{"formula": "the reaction cyclo[CH(O)CHCHCHCH]* → (Cp)* + O* on Ru(10-15)", "xc": "r2SCAN+rVV10//rev-vdW-DF2", "remark": "not checked against measurements", "reaction energy E_rxn, non-interacting separate adsorbates [eV]": -1.57}
{"formula": "the gas-phase dissociative ionization e⁻ + CrO2Cl2 → CrOCl2⁺ + O + 2 e⁻", "xc": "PBE0-D3(BJ)//ωB97X-D3(BJ)", "remark": "not checked against measurements; the double hybrid and the other functionals disagree", "thermochemical threshold E_th(0 K) [eV]": 14.10}
{"formula": "isolated Rh adatom on one pseudomorphic Rh layer grown on Cu(111)", "xc": "transition-state theory on PBEsol", "remark": "not checked against measurements; the added element's arrangement is assumed; the prefactor is assumed, and may be tenfold off", "k_hop per path along the easiest direction (T = 25 °C) [s⁻¹]": 2.9e+11}
{"formula": "low-cristobalite SiO2(101) with 4.9 single silanol groups per square nanometre", "case": "reaction O-H* + SiMe3(NC4H8) → O-SiMe3* + pyrrolidine (first ligand exchange), 1.63 nm² cell", "xc": "r2SCAN+rVV10", "remark": "not checked against measurements", "adsorption energy before reaction (negative if bound) [eV]": -1.09, "ΔE_rxn from the separated reactants to the separated products [eV]": -0.86, "energy of reaction from isolated reactants to isolated products, at the best site identified [eV]": -0.95}
{"formula": "aqueous half-reaction [Cu(C7H3NO4)(H2O)2] + e⁻ ⇌ [Cu(C7H3NO4)(H2O)2]⁻", "case": "ligand, in any protonation state: dipicolinate", "xc": "ωB97M-V/SMD//B3LYP-D4 with 12 explicit outer waters", "remark": "the method's mean absolute error on like measurements is 0.19 V", "standard electrode potential vs SHE [V]": -0.10}
{"formula": "the reaction Ti(CH3CH(CH3)O)3(NH2)* → Ti(CH3CH(CH3)O)2(NH2)* + CH3CH(CH3)O* on N/Ti-terminated TiN(100)", "xc": "rev-vdW-DF2", "Ti–O distance in the transition state, breaking bond [angstrom]": 3.62, "ν_imag of the transition state (magnitude, slab frozen) [cm^-1]": 57, "net Bader charge on the adsorbate in the activated complex [e]": -0.87, "change in forward activation energy on including zero-point energy [eV]": -0.05}
{"formula": "tetragonal (P42/nmc) HfO2 with Sc on 6.25% of the cation sites and compensating vacancies on 1.56% of the O sites", "case": "clamped to the polar phase's (001) plane at -2% biaxial strain, in its own lowest orientation, one quasi-random Hf30Sc2O63 cell", "xc": "r2SCAN+rVV10", "remark": "this method missed its lab check", "tr(ε^S)/3 (static, relative)": 42.1, "strain-clamped static relative permittivity normal to the film, fourfold axis perpendicular to the film normal": 60.6, "smallest principal static relative permittivity, strain-clamped": 17.9, "intermediate principal value of the clamped static dielectric tensor": 45.8, "largest eigenvalue of the static dielectric tensor at fixed strain": 62.6}
{"formula": "wurtzite AlN", "sg": "P63mc", "case": "Si on N's site, charge +1, spin 1, about Cs symmetry, nucleus: Si with 4 Al at 2.26 to 2.41 Å, part of the defect and with the most spin", "xc": "PBEsol on HSE06 geometries", "N↑ − N↓ in the atom's Voronoi cell [electrons]": 0.889}